formula & symmetry & case & method & calculated band gap [eV] \\
\hline
CsRbH$_{2}$Br$_{4}$ & I422 & - & WC & 4.6 \\
MgHg4S4Se & R3m & -0.8% biaxial strain in the (0001) plane & r²SCAN & 0.2 \\